Calculated properties

formula & symmetry & method & result & experiment \\
\hline
bismuth antimonide & No. 62 & r2SCAN+D4 & D$_{calc}$ 8.08 g/cm³; energy relative to the most stable decomposition products 47 meV/atom; DOS at the Fermi level 0.08 per eV per atom & BiSb (R-3m): density = 8.392 g/cm³ (284.15 K, specific gravity of Bi-Sb alloy) \\
HfSnWSe$_{6}$ & No. 1 & r2SCAN+rVV10 & D$_{calc}$ 7.09 g/cm³; DOS at the Fermi level 0.11 per eV per atom & - \\
BaSrZrO$_{4}$ & No. 59 & r²SCAN & D$_{calc}$ 5.61 g/cm³; energy relative to the most stable decomposition products 35 meV/atom; cohesion energy 6.37 eV/atom & - \\
SrAu$_{5}$Al$_{2}$As & No. 31 & r²SCAN & D$_{calc}$ 11.22 g/cm³; energy relative to the most stable decomposition products 65 meV/atom; cohesion energy 3.72 eV/atom; DOS at the Fermi level 0.19 per eV per atom & - \\
GaSiAsO5 & P1 & r2SCAN+rVV10 & D$_{calc}$ 4.06 g/cm³; energy relative to the most stable decomposition products 47 meV/atom; cohesion energy 5.32 eV/atom & - \\
PtAu2ZrO5 & Pm & r²SCAN & D$_{calc}$ 10.64 g/cm³; energy relative to the most stable decomposition products 169 meV/atom; cohesion energy 4.92 eV/atom; DOS at the Fermi level 0.26 per eV per atom & - \\
Pt4Ge5 & P21/m & r²SCAN & D$_{calc}$ 12.30 g/cm³; energy relative to the most stable decomposition products 6 meV/atom; cohesion energy 5.11 eV/atom; DOS at the Fermi level 0.25 per eV per atom & - \\
AlSn2Bi & Pmm2 & r2SCAN+rVV10 & D$_{calc}$ 5.84 g/cm³; energy relative to the most stable decomposition products 69 meV/atom; cohesion energy 3.24 eV/atom; DOS at the Fermi level 0.04 per eV per atom & - \\
Co$_{5}$Pd$_{3}$ & No. 123 & r²SCAN & D$_{calc}$ 10.18 g/cm³; energy relative to the most stable decomposition products 10 meV/atom; cohesion energy 4.50 eV/atom & - \\
RuCu$_{3}$Si$_{3}$ & No. 1 & r²SCAN & D$_{calc}$ 6.95 g/cm³; energy relative to the most stable decomposition products 80 meV/atom; cohesion energy 4.77 eV/atom; DOS at the Fermi level 0.19 per eV per atom & - \\
CuNiFeKrS$_{4}$ & No. 12 & r2SCAN+rVV10 & D$_{calc}$ 4.09 g/cm³; energy relative to the most stable decomposition products 88 meV/atom; cohesion energy 3.65 eV/atom; DOS at the Fermi level 0.33 per eV per atom & - \\
Hf$_{2}$TiN$_{4}$ & No. 122 & r²SCAN & D$_{calc}$ 10.46 g/cm³; energy relative to the most stable decomposition products 155 meV/atom; cohesion energy 6.89 eV/atom & - \\
LuO & P-3m1 & r²SCAN & D$_{calc}$ 9.17 g/cm³; cohesion energy 6.69 eV/atom & - \\
Mg$_{3}$Pd$_{5}$Ti$_{3}$O$_{19}$ & No. 2 & r2SCAN+U & D$_{calc}$ 5.60 g/cm³; energy relative to the most stable decomposition products 102 meV/atom & - \\
NiPd$_{2}$Zn & No. 139 & r²SCAN & D$_{calc}$ 10.41 g/cm³; energy relative to the most stable decomposition products 77 meV/atom; cohesion energy 3.86 eV/atom; DOS at the Fermi level 0.94 per eV per atom & - \\
Cu7O6 & P2/m & r²SCAN & D$_{calc}$ 6.31 g/cm³; cohesion energy 4.08 eV/atom & - \\